Calculated properties

crystal; system; theory; remark; interatomic Ge-I distance in the activated complex (bond made by the reaction) [Å]; Ge–Ge distance at the saddle point, bond broken by the reaction [Å]; lower-bound estimate of the imaginary harmonic frequency at the transition state [cm-1]
Ge(111) with one H on each top Ge atom; etch step (*Ge)GeI3 + I(g) → *Ge• + GeI4(g) (I• breaking the last Ge-Ge back bond), in-plane supercell area: 1.25 nm2; r²SCAN+rVV10; other bonds change too; 3.05; 2.58; 92